Relaxed structures from a DFT study of H on N's site at the threading edge (a-type) dislocation in AlN (P63mc)

They can include metastable forms and reference structures, such as a clean host or a free molecule. Learned potentials proposed many of the starting structures, and made any amorphous part.

The defect in the dipole's cell (Al340HN339), relaxed in r2SCAN:
680
Lattice="26.4386 0 -0.0002 1.6211 26.9622 -0.0001 0 0 9.9566" pbc="T T T"
Al 23.595 19.103 0.011
Al 24.147 21.687 0.012
Al 20.896 19.113 0.081
Al 19.944 21.938 0.069
N 8.993 9.062 1.821
N 22.226 16.206 1.821
N 22.16 0.141 1.902
N 18.893 0.196 1.902
N 25.462 0.243 1.899
N 2.352 0.419 1.897
N 15.565 0.391 1.898
N 5.673 0.595 1.899
N 12.25 0.583 1.899
N 8.963 0.674 1.9
N 20.552 2.822 1.896
N 23.782 2.823 1.897
N 0.615 2.925 1.897
N 17.307 2.912 1.899
N 3.933 3.096 1.898
N 14.001 3.095 1.899
N 7.295 3.306 1.901
N 10.646 3.31 1.902
N 18.999 5.527 1.894
N 22.175 5.481 1.892
N 25.359 5.515 1.893
N 2.145 5.635 1.898
N 15.793 5.652 1.899
N 5.441 5.851 1.905
N 12.507 5.874 1.907
N 8.984 6.251 1.933
N 20.659 8.197 1.884
N 23.721 8.182 1.884
N 17.62 8.302 1.885
N 26.775 8.264 1.884
N 3.34 8.447 1.881
N 14.637 8.487 1.881
N 6.221 8.735 1.857
N 11.768 8.766 1.856
N 22.2 10.888 1.876
N 25.187 10.928 1.875
N 19.223 10.976 1.877
N 1.698 11.102 1.877
N 16.289 11.17 1.88
N 4.601 11.355 1.872
N 13.387 11.395 1.872
N 7.495 11.614 1.858
N 10.49 11.626 1.858
N 20.734 13.629 1.868
N 23.689 13.583 1.865
N 26.612 13.755 1.873
N 17.832 13.859 1.88
N 3.075 14.007 1.876
N 14.916 14.063 1.877
N 5.999 14.227 1.871
N 11.987 14.25 1.871
N 8.993 14.309 1.869
N 25.112 16.376 1.859
N 19.371 16.543 1.881
N 1.552 16.665 1.878
N 16.446 16.74 1.878
N 4.489 16.869 1.876
N 13.497 16.905 1.877
N 7.482 16.978 1.876
N 10.499 16.989 1.876
N 23.605 18.971 1.913
N 21.022 19.205 1.936
N 26.388 19.308 1.865
N 18.064 19.399 1.873
N 2.895 19.505 1.878
N 5.919 19.627 1.881
N 15.079 19.555 1.882
N 8.981 19.679 1.882
N 12.044 19.654 1.882
N 20.005 21.972 1.893
N 27.407 22.04 1.898
N 16.856 22.143 1.896
N 4.19 22.211 1.891
N 7.375 22.313 1.89
N 10.54 22.337 1.889
N 13.696 22.279 1.89
N 22.127 24.404 1.911
N 25.5 24.509 1.899
N 2.408 24.715 1.898
N 18.731 24.665 1.899
N 15.433 24.845 1.897
N 5.7 24.881 1.895
N 8.952 24.975 1.895
N 12.183 24.963 1.895
N 24.081 21.778 1.987
Al 22.235 17.906 2.447
Al 18.419 21.179 2.449
Al 20.35 23.678 2.449
Al 18.916 2.008 2.475
Al 22.164 1.955 2.475
Al 25.436 2.044 2.476
Al 2.306 2.21 2.477
Al 15.617 2.186 2.476
Al 5.643 2.396 2.477
Al 12.291 2.388 2.476
Al 8.97 2.487 2.477
Al 20.576 4.622 2.478
Al 23.772 4.623 2.478
Al 0.557 4.718 2.479
Al 17.37 4.712 2.478
Al 3.831 4.882 2.482
Al 14.109 4.886 2.481
Al 7.188 5.093 2.503
Al 10.751 5.104 2.499
Al 19.105 7.325 2.481
Al 22.186 7.277 2.48
Al 25.275 7.31 2.481
Al 1.907 7.426 2.483
Al 16.056 7.447 2.483
Al 4.911 7.616 2.486
Al 13.071 7.64 2.485
Al 7.745 7.923 2.49
Al 10.256 7.944 2.493
Al 20.688 9.988 2.479
Al 23.705 9.971 2.479
Al 17.698 10.099 2.481
Al 26.712 10.057 2.48
Al 3.233 10.243 2.479
Al 14.758 10.289 2.478
Al 6.134 10.511 2.474
Al 11.86 10.54 2.475
Al 8.996 10.76 2.473
Al 22.201 12.664 2.475
Al 25.193 12.706 2.476
Al 19.225 12.761 2.478
Al 1.695 12.894 2.477
Al 16.309 12.971 2.477
Al 4.603 13.143 2.476
Al 13.395 13.183 2.476
Al 7.515 13.364 2.478
Al 10.477 13.376 2.478
Al 23.706 15.338 2.47
Al 20.723 15.392 2.473
Al 26.628 15.535 2.474
Al 17.843 15.66 2.477
Al 3.082 15.8 2.477
Al 14.922 15.857 2.476
Al 6.013 16 2.478
Al 11.977 16.024 2.478
Al 8.994 16.078 2.478
Al 25.095 18.137 2.463
Al 19.462 18.355 2.478
Al 1.484 18.461 2.475
Al 16.526 18.536 2.475
Al 4.441 18.653 2.477
Al 13.535 18.69 2.476
Al 7.463 18.759 2.477
Al 10.506 18.77 2.477
Al 22.666 20.494 2.482
Al 25.878 21.039 2.468
Al 2.639 21.276 2.471
Al 15.24 21.341 2.47
Al 5.812 21.409 2.473
Al 12.102 21.44 2.474
Al 8.964 21.463 2.474
Al 23.854 23.602 2.464
Al 27.231 23.82 2.471
Al 17.035 23.929 2.464
Al 4.095 23.994 2.473
Al 7.346 24.101 2.474
Al 10.563 24.127 2.474
Al 13.779 24.069 2.472
Al 22.136 26.245 2.47
Al 25.453 26.319 2.47
Al 18.806 26.449 2.469
Al 2.347 26.503 2.475
Al 15.49 26.64 2.473
Al 5.667 26.674 2.474
Al 8.952 26.773 2.474
Al 12.209 26.763 2.474
N 7.713 7.837 4.343
N 10.286 7.848 4.344
N 8.997 10.73 4.33
N 22.223 17.839 4.294
N 25.109 18.1 4.328
N 18.914 2.031 4.388
N 22.165 1.977 4.387
N 25.439 2.07 4.386
N 2.308 2.24 4.387
N 15.615 2.214 4.388
N 5.648 2.424 4.391
N 12.287 2.414 4.392
N 8.971 2.51 4.392
N 20.578 4.635 4.382
N 23.772 4.638 4.382
N 0.555 4.736 4.383
N 17.374 4.726 4.384
N 3.827 4.905 4.387
N 14.114 4.906 4.388
N 7.208 5.128 4.394
N 10.738 5.133 4.395
N 19.11 7.321 4.374
N 22.186 7.277 4.374
N 25.271 7.31 4.373
N 1.894 7.419 4.371
N 16.071 7.436 4.372
N 4.881 7.592 4.364
N 13.104 7.613 4.365
N 20.685 9.976 4.368
N 23.707 9.962 4.368
N 26.719 10.043 4.367
N 17.692 10.081 4.369
N 3.24 10.223 4.367
N 14.754 10.267 4.368
N 6.14 10.483 4.356
N 11.857 10.51 4.355
N 22.199 12.647 4.362
N 19.21 12.736 4.364
N 25.206 12.686 4.361
N 1.713 12.872 4.365
N 16.295 12.947 4.368
N 4.619 13.121 4.363
N 13.383 13.161 4.364
N 7.524 13.344 4.353
N 10.471 13.356 4.353
N 23.715 15.309 4.352
N 20.705 15.357 4.356
N 26.645 15.51 4.359
N 17.828 15.631 4.366
N 3.095 15.779 4.366
N 14.912 15.837 4.367
N 6.023 15.985 4.363
N 11.97 16.009 4.363
N 8.995 16.066 4.362
N 19.436 18.301 4.358
N 1.481 18.442 4.367
N 16.527 18.521 4.371
N 4.44 18.644 4.37
N 13.535 18.68 4.371
N 7.463 18.754 4.37
N 10.505 18.765 4.37
N 25.86 21.047 4.39
N 18.394 21.163 4.374
N 2.626 21.282 4.385
N 15.244 21.34 4.38
N 5.807 21.417 4.38
N 12.105 21.444 4.379
N 8.963 21.47 4.378
N 23.853 23.636 4.389
N 20.363 23.751 4.378
N 27.225 23.845 4.389
N 17.038 23.95 4.387
N 4.093 24.016 4.385
N 7.346 24.119 4.383
N 10.564 24.142 4.383
N 13.781 24.084 4.384
N 22.137 26.274 4.394
N 25.456 26.351 4.39
N 2.349 26.534 4.387
N 18.805 26.487 4.386
N 5.67 26.701 4.387
N 15.488 26.666 4.388
N 8.954 26.795 4.387
N 12.208 26.784 4.387
N 22.642 20.556 4.527
Al 5.43 5.86 4.942
Al 12.522 5.881 4.94
Al 8.988 6.308 4.862
Al 8.995 9.003 4.943
Al 23.583 18.87 4.9
Al 21.015 19.019 4.939
Al 24.135 21.827 4.901
Al 18.89 0.226 4.964
Al 22.163 0.17 4.963
Al 25.466 0.275 4.964
Al 2.354 0.449 4.965
Al 15.561 0.421 4.966
Al 5.675 0.62 4.963
Al 12.248 0.605 4.963
Al 8.964 0.693 4.962
Al 20.552 2.841 4.964
Al 23.784 2.845 4.963
Al 17.305 2.934 4.962
Al 0.616 2.951 4.963
Al 3.933 3.123 4.961
Al 14.001 3.119 4.961
Al 7.296 3.333 4.955
Al 10.646 3.334 4.955
Al 19.003 5.535 4.962
Al 22.176 5.49 4.964
Al 25.357 5.527 4.962
Al 2.137 5.648 4.958
Al 15.804 5.661 4.958
Al 20.66 8.192 4.967
Al 23.721 8.179 4.966
Al 17.623 8.292 4.967
Al 26.774 8.259 4.967
Al 3.335 8.433 4.966
Al 14.644 8.47 4.966
Al 6.226 8.701 4.957
Al 11.764 8.729 4.957
Al 22.199 10.874 4.969
Al 25.195 10.914 4.969
Al 19.215 10.958 4.969
Al 1.709 11.084 4.967
Al 16.28 11.148 4.966
Al 4.615 11.332 4.964
Al 13.375 11.371 4.964
Al 7.508 11.585 4.962
Al 10.48 11.597 4.962
Al 20.724 13.601 4.971
Al 23.697 13.56 4.97
Al 26.628 13.733 4.967
Al 17.817 13.831 4.965
Al 3.093 13.985 4.965
Al 14.901 14.04 4.966
Al 6.015 14.206 4.965
Al 11.975 14.229 4.966
Al 8.994 14.292 4.964
Al 22.224 16.17 4.986
Al 25.123 16.348 4.97
Al 19.357 16.493 4.966
Al 1.563 16.643 4.965
Al 16.437 16.72 4.968
Al 4.499 16.852 4.968
Al 13.489 16.888 4.968
Al 7.486 16.968 4.967
Al 10.497 16.978 4.967
Al 26.363 19.278 4.979
Al 18.074 19.38 4.982
Al 2.883 19.492 4.972
Al 15.083 19.544 4.971
Al 5.915 19.623 4.97
Al 12.045 19.649 4.969
Al 8.98 19.677 4.968
Al 19.863 22.102 5.041
Al 27.4 22.054 4.967
Al 4.183 22.223 4.968
Al 16.852 22.157 4.97
Al 7.373 22.323 4.967
Al 10.542 22.345 4.967
Al 13.701 22.286 4.968
Al 22.13 24.446 4.968
Al 25.502 24.55 4.971
Al 2.406 24.742 4.966
Al 18.722 24.709 4.972
Al 5.7 24.903 4.966
Al 15.433 24.866 4.966
Al 8.953 24.991 4.965
Al 12.184 24.979 4.965
N 23.606 18.97 6.75
Al 22.557 20.525 6.731
N 6.221 8.735 6.835
N 11.768 8.766 6.835
N 8.993 9.062 6.799
N 7.495 11.614 6.836
N 10.49 11.626 6.836
N 20.737 13.64 6.85
N 23.686 13.594 6.846
N 5.999 14.227 6.849
N 8.993 14.309 6.847
N 11.988 14.25 6.849
N 22.226 16.254 6.849
N 25.109 16.393 6.843
N 21.017 19.213 6.782
N 24.053 21.781 6.82
N 20.053 21.953 6.821
N 22.16 0.14 6.88
N 18.894 0.193 6.881
N 25.459 0.24 6.879
N 2.351 0.418 6.876
N 15.568 0.386 6.879
N 5.673 0.595 6.877
N 12.251 0.582 6.878
N 8.963 0.673 6.878
N 20.552 2.821 6.875
N 23.782 2.823 6.875
N 0.614 2.924 6.876
N 17.307 2.911 6.877
N 3.933 3.096 6.877
N 14.002 3.094 6.878
N 7.295 3.306 6.879
N 10.647 3.31 6.88
N 18.999 5.527 6.873
N 22.175 5.481 6.871
N 25.359 5.515 6.872
N 2.145 5.635 6.877
N 15.794 5.652 6.878
N 5.441 5.851 6.884
N 12.507 5.874 6.885
N 8.984 6.251 6.911
N 20.659 8.198 6.863
N 23.721 8.184 6.863
N 17.621 8.303 6.864
N 26.775 8.266 6.863
N 3.34 8.447 6.859
N 14.637 8.488 6.86
N 22.2 10.892 6.855
N 25.186 10.932 6.855
N 19.224 10.98 6.857
N 1.697 11.104 6.856
N 16.29 11.171 6.858
N 4.601 11.355 6.851
N 13.387 11.396 6.851
N 26.609 13.76 6.852
N 17.834 13.862 6.856
N 3.074 14.008 6.854
N 14.917 14.063 6.855
N 19.372 16.552 6.853
N 1.552 16.666 6.853
N 16.446 16.741 6.856
N 4.489 16.869 6.855
N 13.498 16.905 6.855
N 7.482 16.978 6.854
N 10.5 16.989 6.854
N 26.379 19.309 6.855
N 18.07 19.401 6.858
N 2.891 19.503 6.857
N 5.918 19.627 6.859
N 15.082 19.556 6.859
N 8.981 19.679 6.86
N 12.045 19.654 6.86
N 27.395 22.038 6.866
N 16.871 22.141 6.864
N 4.186 22.21 6.868
N 7.374 22.312 6.867
N 10.541 22.336 6.867
N 13.701 22.278 6.867
N 22.128 24.4 6.891
N 25.492 24.5 6.889
N 2.406 24.712 6.875
N 18.74 24.65 6.881
N 15.435 24.842 6.874
N 5.7 24.881 6.873
N 8.952 24.974 6.873
N 12.184 24.962 6.873
Al 19.479 18.367 7.445
Al 25.855 21.044 7.44
Al 18.426 21.172 7.442
Al 2.632 21.275 7.447
Al 15.245 21.34 7.45
Al 17.034 23.926 7.449
Al 18.916 2.005 7.454
Al 22.164 1.953 7.454
Al 25.434 2.042 7.455
Al 2.306 2.209 7.455
Al 15.619 2.183 7.456
Al 5.643 2.396 7.455
Al 12.291 2.387 7.455
Al 8.97 2.487 7.455
Al 20.576 4.622 7.456
Al 23.772 4.623 7.456
Al 0.556 4.718 7.458
Al 17.371 4.711 7.457
Al 3.83 4.882 7.46
Al 14.11 4.885 7.459
Al 7.188 5.093 7.481
Al 10.752 5.103 7.478
Al 19.106 7.325 7.46
Al 22.186 7.277 7.459
Al 25.274 7.311 7.46
Al 1.906 7.426 7.462
Al 16.057 7.448 7.462
Al 4.91 7.616 7.464
Al 13.072 7.639 7.463
Al 7.745 7.923 7.468
Al 10.255 7.943 7.472
Al 20.688 9.99 7.459
Al 23.705 9.974 7.458
Al 17.699 10.101 7.459
Al 26.711 10.059 7.459
Al 3.232 10.244 7.457
Al 14.759 10.289 7.457
Al 6.134 10.511 7.453
Al 11.86 10.54 7.453
Al 8.996 10.76 7.451
Al 22.201 12.67 7.457
Al 25.191 12.713 7.457
Al 19.228 12.767 7.458
Al 1.693 12.897 7.455
Al 16.311 12.972 7.455
Al 4.602 13.143 7.454
Al 13.396 13.183 7.454
Al 7.515 13.364 7.456
Al 10.477 13.376 7.456
Al 20.721 15.409 7.459
Al 23.706 15.354 7.456
Al 26.624 15.544 7.455
Al 17.845 15.664 7.454
Al 3.08 15.8 7.455
Al 14.923 15.857 7.455
Al 6.013 16 7.457
Al 11.978 16.024 7.456
Al 8.993 16.078 7.456
Al 22.242 17.994 7.462
Al 25.063 18.165 7.454
Al 1.479 18.458 7.455
Al 16.526 18.535 7.454
Al 4.438 18.654 7.456
Al 13.536 18.691 7.455
Al 7.462 18.759 7.455
Al 10.506 18.77 7.455
Al 5.81 21.409 7.451
Al 12.104 21.44 7.452
Al 8.964 21.463 7.452
Al 23.842 23.562 7.454
Al 20.372 23.665 7.452
Al 27.232 23.815 7.451
Al 4.094 23.993 7.451
Al 7.346 24.101 7.452
Al 10.563 24.127 7.452
Al 13.779 24.068 7.451
Al 22.139 26.241 7.453
Al 25.449 26.313 7.454
Al 18.811 26.44 7.456
Al 2.347 26.501 7.453
Al 15.491 26.638 7.452
Al 5.667 26.673 7.452
Al 8.952 26.773 7.452
Al 12.209 26.762 7.452
N 1.892 7.421 9.349
N 4.88 7.593 9.342
N 13.105 7.612 9.343
N 7.712 7.837 9.322
N 10.286 7.848 9.322
N 20.686 9.981 9.347
N 23.706 9.967 9.346
N 26.715 10.048 9.346
N 17.695 10.084 9.347
N 3.237 10.225 9.345
N 14.755 10.266 9.346
N 6.139 10.483 9.334
N 11.857 10.509 9.333
N 8.997 10.729 9.308
N 22.199 12.662 9.34
N 25.196 12.703 9.34
N 19.217 12.75 9.343
N 1.707 12.877 9.343
N 16.295 12.945 9.346
N 4.617 13.121 9.342
N 13.382 13.16 9.342
N 7.524 13.343 9.331
N 10.47 13.355 9.331
N 20.714 15.4 9.333
N 23.699 15.352 9.326
N 26.632 15.525 9.339
N 17.822 15.626 9.344
N 3.092 15.779 9.344
N 14.908 15.834 9.345
N 6.022 15.985 9.341
N 11.968 16.008 9.342
N 8.993 16.065 9.34
N 22.21 18.043 9.325
N 25.055 18.146 9.328
N 19.407 18.289 9.339
N 1.482 18.437 9.343
N 16.502 18.513 9.347
N 4.441 18.643 9.348
N 13.526 18.679 9.349
N 7.462 18.753 9.348
N 10.503 18.765 9.348
N 18.914 2.021 9.367
N 22.164 1.968 9.366
N 25.436 2.065 9.364
N 2.308 2.24 9.365
N 15.619 2.206 9.366
N 5.648 2.425 9.369
N 12.287 2.413 9.37
N 8.971 2.51 9.37
N 20.578 4.632 9.361
N 23.771 4.636 9.36
N 0.553 4.736 9.361
N 17.375 4.723 9.362
N 3.827 4.906 9.365
N 14.116 4.904 9.366
N 7.208 5.129 9.373
N 10.739 5.133 9.373
N 19.112 7.322 9.352
N 22.186 7.278 9.352
N 25.27 7.311 9.351
N 16.073 7.436 9.35
N 25.935 21.07 9.361
N 18.338 21.167 9.352
N 2.647 21.283 9.361
N 15.23 21.342 9.358
N 5.812 21.417 9.358
N 12.101 21.444 9.356
N 8.963 21.47 9.356
N 23.852 23.546 9.387
N 20.369 23.678 9.371
N 27.239 23.848 9.367
N 17.029 23.948 9.366
N 4.097 24.018 9.364
N 7.347 24.12 9.362
N 10.564 24.143 9.361
N 13.778 24.085 9.363
N 22.139 26.247 9.375
N 25.45 26.333 9.369
N 2.351 26.536 9.365
N 18.811 26.461 9.368
N 5.671 26.703 9.365
N 15.487 26.665 9.366
N 8.954 26.796 9.365
N 12.208 26.784 9.365
H 20.967 20.699 9.457
Al 8.988 6.308 9.84
Al 18.891 0.211 9.941
Al 22.16 0.157 9.942
Al 25.463 0.267 9.941
Al 15.567 0.408 9.942
Al 2.355 0.45 9.943
Al 5.676 0.621 9.941
Al 12.249 0.605 9.941
Al 8.963 0.694 9.94
Al 20.552 2.836 9.942
Al 23.783 2.842 9.941
Al 0.615 2.949 9.941
Al 17.307 2.93 9.941
Al 3.933 3.124 9.939
Al 14.003 3.116 9.939
Al 7.296 3.334 9.933
Al 10.647 3.334 9.933
Al 19.004 5.535 9.941
Al 22.175 5.49 9.942
Al 25.356 5.527 9.94
Al 2.135 5.648 9.936
Al 15.805 5.66 9.936
Al 5.429 5.861 9.92
Al 12.523 5.88 9.918
Al 20.661 8.195 9.945
Al 23.72 8.183 9.944
Al 17.625 8.294 9.945
Al 26.772 8.262 9.944
Al 3.334 8.434 9.944
Al 14.644 8.469 9.944
Al 6.225 8.701 9.935
Al 11.764 8.728 9.935
Al 8.995 9.003 9.921
Al 22.199 10.884 9.946
Al 25.191 10.924 9.946
Al 19.218 10.966 9.946
Al 1.707 11.088 9.945
Al 16.28 11.147 9.945
Al 4.614 11.332 9.942
Al 13.375 11.37 9.943
Al 7.508 11.584 9.94
Al 10.48 11.597 9.94
Al 20.731 13.63 9.946
Al 23.688 13.591 9.946
Al 26.622 13.744 9.945
Al 17.815 13.831 9.945
Al 3.091 13.985 9.944
Al 14.9 14.038 9.944
Al 6.014 14.206 9.944
Al 11.974 14.229 9.944
Al 8.993 14.292 9.942
Al 22.223 16.275 9.925
Al 25.11 16.386 9.941
Al 19.342 16.5 9.946
Al 1.561 16.643 9.945
Al 16.431 16.716 9.946
Al 4.497 16.852 9.946
Al 13.486 16.888 9.946
Al 7.485 16.967 9.945
Al 10.495 16.978 9.945
Al 26.368 19.291 9.936
Al 18.041 19.383 9.944
Al 2.885 19.492 9.948
Al 15.071 19.546 9.948
Al 5.915 19.623 9.948
Al 12.041 19.649 9.947
Al 8.979 19.677 9.947
Al 27.43 22.061 9.947
Al 4.193 22.224 9.946
Al 7.375 22.323 9.945
Al 10.54 22.345 9.945
Al 13.696 22.287 9.946
Al 22.127 24.4 9.946
Al 25.499 24.518 9.939
Al 2.411 24.746 9.945
Al 18.738 24.661 9.948
Al 5.702 24.905 9.944
Al 15.433 24.865 9.944
Al 8.953 24.992 9.943
Al 12.183 24.98 9.943
Al 16.846 22.155 9.95
